Calculated properties

According to DFT-PBE, the (100) surface of Co2NiCu (I4/mmm) (3.4 Å film) (remark: doubtful: it includes the strain energy of another functional's geometry) has a surface energy γ of 2.0 J/m².
According to DFT-PBEsol, the (10-10) surface of PtPdSi (P-62m) (t_film = 22.2 Å) has a surface energy γ of 1.9 J/m².
According to SevenNet-0 (machine-learned potential), the (110) surface of rock-salt lead monoselenide (t_film = 8.8 Å) has a surface energy γ of 0.2 J/m².
According to PET-OMat-S+D3(BJ) (machine-learned potential), the (010) surface of alpha-divanadium pentoxide (t_film = 5.8 Å) has a surface energy γ of 0.8 J/m².
At the DFT-PBE level, the (111) surface of cubic dipotassium hexabromoplatinate (Fm-3m) (t_film = 18.3 Å) shows a surface energy γ of 0.1 J/m².
At the SevenNet-l3i5 (machine-learned potential) level, the (101) surface of Nd2SbO2 (I4/mmm) (t_film = 3.8 Å) shows a surface energy γ of 0.7 J/m².
At the DFT-r2SCAN level, the (100) surface of ordered GaP0.8As0.2 (Imm2) (t_film = 3.9 Å) (remark: doubtful: it includes the strain energy of another functional's geometry) shows a surface energy γ of 0.7 J/m².
According to AM05, the (110) surface of rock-salt scandium(III) nitride (Fm-3m) (t_film = 9.5 Å) (remark: doubtful: it includes the strain energy of another functional's geometry) has a surface energy γ of 2.9 J/m².
According to DFT (LDA), the (11-20) surface of BAlSb2 (R3m) (4.0 Å film) has a surface energy γ of 0.6 J/m².
At the DFT-PBE level, the (100) surface of Co3Pd (Imm2) (3.9 Å film) (remark: doubtful: it includes the strain energy of another functional's geometry) shows a surface energy γ of 2.3 J/m².
According to vdW-DF-cx, the (10-10) surface of 2H-aluminum monophosphide (t_film = 10.1 Å) (remark: doubtful: it includes the strain energy of another functional's geometry) has a surface energy γ of 1.0 J/m².
At the DFT-PBEsol level, the (11-20) surface of GaN (R-3m) (4.7 Å film) shows a surface energy γ of 1.5 J/m².
At the DFT-PBEsol level, the (10-10) surface of dipalladium silicide (P-62m) (t_film = 5.6 Å) (remark: doubtful: it includes the strain energy of another functional's geometry) shows a surface energy γ of 1.9 J/m².
At the RPBE level, the (110) surface of IrCoAl2 (Fm-3m) (4.1 Å film) (remark: doubtful: it includes the strain energy of another functional's geometry) shows a surface energy γ of 1.9 J/m².
According to MACE-MPA-0 (machine-learned potential), the (001) surface of ReCoSi2 (P2_1) (t_film = 9.3 Å) has a surface energy γ of 2.5 J/m².
According to MACE-MPA-0 (machine-learned potential), the (100) surface of Si3CGe2 (I-4m2) (t_film = 5.4 Å) has a surface energy γ of 0.9 J/m².
At the DFT-r2SCAN level, the (10-10) surface of α-quartz SiO2 (P3221) (11.4 Å film) (remark: doubtful: it includes the strain energy of another functional's geometry) shows a surface energy γ of 2.7 J/m². As measured, it has a surface energy of 1 J/m² (quartz, single crystal, (10-10) face).
At the PET-MAD-S 1.6 (machine-learned potential) level, the (010) surface of RhWO2S2 (Cmmm) (t_film = 12.0 Å) shows a surface energy γ of 1.1 J/m².
At the PBEsol+D3 level, the (11-20) surface of ordered In0.5Ga0.5Sb (P3m1) (t_film = 4.5 Å) (remark: doubtful: it includes the strain energy of another functional's geometry) shows a surface energy γ of 0.5 J/m².
At the DFT-PBE level, the (010) surface of dilithium cuprate (Immm) (t_film = 5.5 Å) (remark: doubtful: it includes the strain energy of another functional's geometry) shows a surface energy γ of 0.6 J/m².
According to DFT-r2SCAN, the (100) surface of PdSe2 (Pa-3) (15.8 Å film) has a surface energy γ of 0.3 J/m².
According to DFT-PBE, the (100) surface of alpha-cristobalite-like carbon dioxide (P4_12_12) (t_film = 8.2 Å) has a surface energy γ of -0.8 J/m².
According to rigid-ion Morse (force field), the (100) surface of magnesium monoxide (P4_2/mnm) (t_film = 5.6 Å) has a surface energy γ of 0.9 J/m². Experiment gives MgO (periclase, Fm-3m) a surface energy of 1.2 J/m² (single crystal, (100) face, 298 K, cleavage).
At the DFT-PBE level, the (10-10) surface of D019 MoCo3 (P63/mmc) (4.4 Å film) shows a surface energy γ of 2.7 J/m².
At the DFT-PBE level, the (010) surface of Sc2In2AlN5 (Imm2) (t_film = 6.9 Å) shows a surface energy γ of 0.8 J/m².
According to PET-OMat-S (machine-learned potential), the (11-20) surface of AgCrTe2 (P-3m1) (t_film = 8.3 Å) has a surface energy γ of 0.4 J/m².
According to r2SCAN+rVV10, the (100) surface of TaWMo (I4mm) (t_film = 7.9 Å) has a surface energy γ of 4.2 J/m².
At the DFT (LDA) level, the (010) surface of ordered Ge0.5Si0.5O2 (Cmmm) (t_film = 6.1 Å) (remark: doubtful: it includes the strain energy of another functional's geometry) shows a surface energy γ of 1.2 J/m².
At the revPBE level, the (0001) surface of W3Re (R-3m) (t_film = 5.4 Å) (remark: doubtful: it includes the strain energy of another functional's geometry) shows a surface energy γ of 3.3 J/m².
According to PET-OMAD-S (machine-learned potential), the (001) surface of RuIn3 (P4_2/mnm) (t_film = 3.7 Å) has a surface energy γ of 1.4 J/m².
According to DFT-PBE, the (0001) surface of dhcp aluminium (t_film = 11.7 Å) has a surface energy γ of 0.8 J/m². Experimentally, Al (fcc, Fm-3m) has a mean surface energy of 1.14 J/m².
According to DFT-PBE, the (11-20) surface of ordered CdS0.6Se0.4 (R3m) (t_film = 8.5 Å) has a surface energy γ of 0.3 J/m².